Simulation summary

DFT-LDA run on Cs2AgF4 (space group I4/mmm), (001) surface, 14.4 Å film finished: density of states within about 0.2 eV of the Fermi level = 0.411 states/eV per atom
HSE run on K2Sc2Bi2Se (space group #139), point defect Cl_Se, 1 of 5 replaced (remark: doubtful: it includes the strain energy of another functional's geometry) finished: substitution energy = 0.25 eV